Cd3Hg2SeS4 in Imm2, #44 by HSE06 => volume 26 A^3/atom
La2PdAs in Cmcm, #63, (001) face, 6.5 Å film by PBEsol => DOS near EF (about ±0.2 eV) 0.896 states/eV per atom